Simulation summary

Compound, Symmetry, Case, Functional, Remark, Result
1T-FeCl2, P-3m1, started as octahedral (1T), PET-OMat-S (machine-learned potential), doubtful: it includes the strain energy of another functional's geometry, energy per atom referenced to the R3̄m structure 0.72 meV atom⁻¹
BiCd₄O₄Y, P4/mmm, -, PBE, doubtful, Poisson's ratio (Voigt–Reuss–Hill average) 0.363; transverse wave speed cT in a polycrystalline solid 1.715 km s⁻¹; elastic Debye temperature θD 215.5 K
Bi₃Li₂NaS₆, C2/m, +1.5% biaxial strain parallel to (010), PBE+D4, -, ΔE vs. the undeformed cell 2.731 meV atom⁻¹; ⟨σ∥⟩ (tension positive) 1.288 GPa
ordered In₀.₇₅Ga₀.₂₅Sb, R3m, "uniaxial [0001] strain of +2.25%, laterally clamped", PBE, -, calculated electronic band gap 0.00 eV